* SnZr2S3Se3 (P3m1): vdW-DF3-opt2 harmonic mean of the directional hole effective masses 0.320 mₑ